BeNaAs in P6_3/mmc, No. 194 by r2SCAN → G-modulus 38 GPa, Young's modulus 89 GPa
ZnSr2F6 in I4/mmm, No. 139 by PBE → density 4.55 g/cm^3, E_compound − E_competing phases 97 meV per atom, crystal binding energy relative to isolated atoms 4.54 eV atom⁻¹
tetragonal CrB in I41/amd, no spin by r2SCAN → G-modulus 249 GPa, Young's modulus 594 GPa
Cu5Te2 in R-3m by rev-vdW-DF2 → density 7.61 g/cm^3, E_compound − E_competing phases 26 meV per atom, N(EF) 0.37 per eV per atom
alpha-AlLiO2 by PBE → density 3.31 g/cm^3, E_compound − E_competing phases 20 meV per atom, crystal binding energy relative to isolated atoms 5.52 eV atom⁻¹; vs experimental value: density 3.4 g/cm³ (α, theoretical density)
NiN2H6I2 in Imm2, No. 44 by r²SCAN+rVV10 → total magnetic moment per atom 0.0 μB per atom
InIrS in Pmn21 by r2SCAN → E_f -0.4 eV atom⁻¹
BaFe2Se4 in I4/m by r2SCAN → G-modulus 13 GPa, Young's modulus 35 GPa
PdSCl in C2/m, No. 12 by HSE06 → calculated smallest valence-to-conduction band separation at the same k-point 2.20 eV
Hf2ON2 in Pbcn, No. 60 by r²SCAN+rVV10 → E_f -2.4 eV atom⁻¹
AuCd in Fm-3m by r2SCAN → density 11.81 g/cm^3, crystal binding energy relative to isolated atoms 2.32 eV atom⁻¹, N(EF) 0.322 per eV per atom; vs experimental value: AuCd (trigonal, P31m): density 14.02 g/cm³ (298 K, X-ray density, X-ray diffraction)
Ti2U in R3m, No. 160 by r²SCAN+D4 → calculated band gap 0.0 eV
Fe2Zr3H9 in P2/m, No. 10 by r2SCAN → average volume per atom 8 Å3/atom
RbNaPb2Se3 in C2 by HSE06 → calculated smallest valence-to-conduction band separation at the same k-point 1.96 eV
Ni2CuO3 in C2/c, No. 15 by r²SCAN+U → total magnetic moment per atom 0.0 μB per atom
Be2Ni in Fd-3m, No. 227 by r2SCAN → calculated band gap 0.0 eV